Simulation summary

monoclinic LaPtNbO$_6$ (space group P2$_1$/m, monoclinic) by r²SCAN -> net spin moment 0.00 μB/atom